DFT results

GaAs (F-43m) with C replacing 3.7% of the As atoms (8.1×10²⁰ cm⁻³), periodic array of neutral dopants, at the undoped r2SCAN lattice, no spin-orbit coupling; TASK on r2SCAN geometries (remark: not checked against measurements); number of valence-band holes per acceptor 1
InAs (F-43m) with Si replacing 3.12% of the As atoms (5.6×10²⁰ cm⁻³), periodic array of neutral dopants, at the undoped r2SCAN+rVV10 lattice, no spin-orbit coupling; TASK on r2SCAN geometries (remark: not checked against measurements); number of valence-band holes per acceptor 1
SiGe (F-43m) with In on 3.7% of the Si sites (8.7×10²⁰ cm⁻³), ordered alloy, periodic array of neutral dopants, at the undoped r2SCAN lattice, no spin-orbit coupling; LAK on r2SCAN geometries (remark: not checked against measurements); number of valence-band holes per acceptor 1
Nb-doped 2H-MoSe2 (P63/mmc, 12.5% of Mo sites substituted, 2.0×10²¹ cm⁻³), bulk layered crystal, periodic array of neutral dopants, at the undoped r2SCAN+rVV10 lattice, no spin-orbit coupling; HSE06 on r2SCAN+rVV10 geometries (remark: not checked against measurements); number of valence-band holes per acceptor 1; calculated EC − EV of the undoped host 1.388 eV